Crystal	Symmetry	System	Method	Remark	Midgap formation energy [eV]
ordered Sn0.5Ge0.5Te	R3m	Ni(Ge) defect, at the defect's most favorable μ limit	r²SCAN+rVV10 with HSE06 band edges	-	0.68
KNaTe	Pnma	Mg on Na's site, in the growth that favours it most	r²SCAN+rVV10 with HSE06 band edges	further charges may be stable	-0.22
F1 Hf1 K1 S2	P21/m	Al(Hf) defect, at the defect's most favorable μ limit	r²SCAN with HSE06 band edges	further charges may be stable	1.18
α-dibismuth trimolybdenum dodecaoxide	-	Pb(Bi) defect, 4e site, x = 0.09, y = 0.13, z = 0.42, in the growth limit that most favours the defect	r²SCAN with HSE06 band edges	further charges may be stable	0.81
Na2UO2(P2O7)	Pna21	O vacancy, site 4a at 0.22 0.53 0.25, in the growth that favours it most	r²SCAN with HSE06 band edges	further charges may be stable	0.86
As4 Mg1 Sn2 Zn1	I-4	V(Mg) defect, at the defect's most favorable μ limit	r²SCAN+rVV10 with HSE06 band edges	further charges may be stable	1.79
beta-strontium cyanamide	-	Ba(Sr) defect, at the defect's most favorable μ limit	r²SCAN with HSE06 band edges	-	0.29
lithium hydrazinium fluoroberyllate (LiBeN2H5F4)	Pna21	V(F) defect, Wyckoff position 4a at (-0.0, 0.86, 0.48), chemical potentials set by the host's decomposition phases	r²SCAN with HSE06 band edges	further charges may be stable	1.94
Br3 Ir1 Te6	R-3c	O(Br) defect, in equilibrium with the host's decomposition products	r²SCAN+rVV10 with HSE06 band edges	further charges may be stable	1.18
CuGa3As2Te2	P-4m2	Cu on Ga's site, site 1d at 0 0 0.5, in the growth that favours it most	r²SCAN+rVV10 with HSE06 band edges	further charges may be stable	0.09
Bi1 O4 Y1	P2/c	Cr(Bi) defect, in equilibrium with the host's decomposition products	r²SCAN with HSE06 band edges	further charges may be stable	0.50
Cd1 Ga1 Sb1 Se1	R3m	V(Se) defect, at the defect's most favorable μ limit	r²SCAN+rVV10 with HSE06 band edges	-	1.38
As2 S1 Se2	C2/m	V(S) defect, at the defect's most favorable μ limit	r²SCAN+rVV10 with HSE06 band edges	further charges may be stable; From another starting structure this defect rearranged the whole cell, so a lower form exists, its energies are upper limits, and its levels may be wrong	0.66
ordered Ga0.875Al0.125P	F-43m	Mg(Al) defect, at the defect's most favorable μ limit	r²SCAN with HSE06 band edges	-	0.48
Be1 Cd1 Te2	I-42d	Cd(Te) defect, at the defect's most favorable μ limit	r²SCAN+rVV10 with HSE06 band edges	-	2.67
Mo1 S4 Se2 W2	P-6m2	V(Mo) defect, at the defect's most favorable μ limit	r²SCAN+rVV10 with HSE06 band edges	-	3.48
Ag1 Te1 Tl1	Pnma	N(Te) defect, at the defect's most favorable μ limit	r²SCAN+rVV10 with HSE06 band edges	further charges may be stable	4.18
Bi2Si3O9	P63/m	interstitial Si, in the growth that favours it most	r²SCAN with HSE06 band edges	-	5.69
Mg2Ti3O8	P63mc	interstitial Mg, in the growth that favours it most	r²SCAN with HSE06 band edges	further charges may be stable	-2.39
Ag1 P2 Sc1 Se6	P-31c	As(Se) defect, at the defect's most favorable μ limit	r²SCAN+rVV10 with HSE06 band edges	further charges may be stable	0.92
Bi3 Ga1 S6	Cmc21	Pm(Bi) defect, 8b lattice site, (x, y, z) = (0.19, 0.4, 0.07), growth limit where this defect forms most easily	r²SCAN+rVV10 with HSE06 band edges	further charges may be stable; Its formation energy is below zero at every Fermi level, so either the crystal takes up this defect in bulk, or a competing phase that would limit it isn't listed	-0.16
As1 Cd1 Cs1 Se3	P21/c	Sn(As) defect, at the defect's most favorable μ limit	r²SCAN+rVV10 with HSE06 band edges	-	0.64
CaCu2O4	I41/a	interstitial H, in equilibrium with the phases into which the crystal would decompose	r²SCAN with HSE06 band edges	-	0.42
diamond-cubic Ge	Fd-3m	interstitial F, in the growth that favours it most	r²SCAN with HSE06 band edges	further charges may be stable	1.20